{"formula": "rhombohedral C2SiTa", "sg": "R3m", "xc": "PET-OMat-S (machine-learned potential)", "bulk modulus [GPa]": 193}
{"formula": "trigonal Ge2Si7Sn7", "sg": "P3m1", "case": "at p = 4 GPa", "xc": "PBEsol", "volume [Å³/atom]": 24.7}
{"formula": "In4GaAlN6", "sg": "P3m1", "xc": "PET-MAD-S 1.6 (machine-learned potential)", "volume [Å³/atom]": 14.0}
{"formula": "CaScGaC2", "sg": "P-4m2", "xc": "LDA", "theoretical smallest direct gap [eV]": 0.471}